{"compound": "Ti₄Al", "space_group": "I4/m", "method": "DFT-r2SCAN", "computed band gap E_g [eV]": 0.00}
{"compound": "Ti₂Mo₂S₅Te₃", "space_group": "P3m1", "system": "uniaxially strained by +2.25% along [1-100]", "method": "HSE12s", "computed band gap E_g [eV]": 0.00}
{"compound": "Ga₃Al₃P₂Sb₄", "space_group": "P3m1", "system": "uniaxially strained by -0.75% along [11-20]", "method": "DFT-HSE06", "computed band gap E_g [eV]": 0.20}
{"compound": "Hg3Mg3ZnSe7", "space_group": "R3", "method": "DFT-HSE06", "computed band gap E_g [eV]": 1.65}
{"compound": "MgSn3", "space_group": "I4/mmm", "method": "DFT-r2SCAN", "computed band gap E_g [eV]": 0.00}
{"compound": "MoCo₄Al₃", "space_group": "P4/mmm", "method": "PBEsol+SOC", "computed band gap E_g [eV]": 0.00}
{"compound": "Hf₂TaTiN₂", "space_group": "Amm2", "system": "lattice parameters set to Hf₂ZrTiN₂ values", "method": "DFT-HSE06", "computed band gap E_g [eV]": 0.00}
{"compound": "In₃GaPSb₃", "space_group": "Amm2", "method": "rev-vdW-DF2", "computed band gap E_g [eV]": 0.00}
{"compound": "Th₂NAsO", "space_group": "P3m1", "method": "DFT-HSE06", "computed band gap E_g [eV]": 1.52}
{"compound": "MgLu₂Zn", "space_group": "Fm-3m", "method": "DFT-r2SCAN", "computed band gap E_g [eV]": 0.00}
{"compound": "SrAu₂Al₃", "space_group": "P6/mmm", "method": "r²SCAN+SOC", "computed band gap E_g [eV]": 0.00}
{"compound": "Li₂GeMoN₄", "space_group": "I-4", "method": "DD-RSH-CAM", "computed band gap E_g [eV]": 3.45}
{"compound": "Hf₂TaSe₄Te₂", "space_group": "P3m1", "method": "r²SCAN+D3(BJ)", "computed band gap E_g [eV]": 0.00}
{"compound": "Pd₅Al", "space_group": "C2/m", "method": "DFT-PBEsol", "computed band gap E_g [eV]": 0.00}
{"compound": "InAl3P2As2", "space_group": "Cm", "method": "DFT (LDA)", "computed band gap E_g [eV]": 1.38}
{"compound": "Ga4TeSe3", "space_group": "Pm", "method": "rVV10", "computed band gap E_g [eV]": 0.16}
{"compound": "AgPN₂", "space_group": "I-42d", "system": "under an applied pressure of 4 GPa", "method": "DFT-r2SCAN", "computed band gap E_g [eV]": 2.44}
{"compound": "MgCd3Ge2O8", "space_group": "R-3m", "method": "DFT-r2SCAN", "computed band gap E_g [eV]": 1.69}
{"compound": "HgCd₃S₃Se", "space_group": "R3m", "method": "TASK", "computed band gap E_g [eV]": 1.33}
{"compound": "MgCaRh₂Ge₂", "space_group": "P4mm", "method": "DFT (LDA)", "computed band gap E_g [eV]": 0.00}
{"compound": "CrPb₂", "space_group": "P6₂22", "method": "DFT (LDA)", "remark": "not the ground state", "computed band gap E_g [eV]": 0.00}
{"compound": "NiCu₃", "space_group": "Pmmm", "method": "DFT-HSE06", "computed band gap E_g [eV]": 0.00, "lab value": "Cu0.75Ni0.25 (alloy, Fm-3m): band gap 0 eV (metallic, no gap)"}
{"compound": "In2Te5", "space_group": "I4/m", "system": "-3% biaxial strain in the (001) plane", "method": "DFT-r2SCAN", "computed band gap E_g [eV]": 1.08}
{"compound": "CdMgZn₂Te₄", "space_group": "I-4", "method": "HISS", "computed band gap E_g [eV]": 2.61}
{"compound": "CrB-type niobium monoboride", "system": "(001) in-plane biaxial strain of -0.8%", "method": "DFT-HSE06", "computed band gap E_g [eV]": 0.00, "lab value": "unstrained NbB (B_f, Cmcm): band gap 0 eV (a metal, no gap)"}
{"compound": "ZrPt2S2Se4", "space_group": "C2/m", "method": "DFT-HSE06", "computed band gap E_g [eV]": 1.19}
{"compound": "rubidium hexafluorotantalate", "space_group": "Fm-3m", "system": "uniaxially strained by +3% along [111]", "method": "DFT-HSE06", "computed band gap E_g [eV]": 8.81}
{"compound": "La₂YGa", "space_group": "P4/mmm", "system": "lattice parameters set to La₂YSn values", "method": "DFT-HSE06", "computed band gap E_g [eV]": 0.00}
{"compound": "TlHGeF₆", "space_group": "P1", "system": "lattice parameters set to TlHSnF₆ values", "method": "DFT-HSE06", "computed band gap E_g [eV]": 6.41}
{"compound": "Eu₄SSe₂Te", "space_group": "Cmmm", "method": "DFT-HSE06", "remark": "doubtful", "computed band gap E_g [eV]": 0.91}
{"compound": "B₅PAs₂Sb₂", "space_group": "Imm2", "method": "DFT-PBEsol", "computed band gap E_g [eV]": 0.29}
{"compound": "NaH₂N", "space_group": "P-42₁m", "system": "-1.5% (001) biaxial strain, out-of-plane dimension fixed", "method": "HSE06+D3", "computed band gap E_g [eV]": 4.17}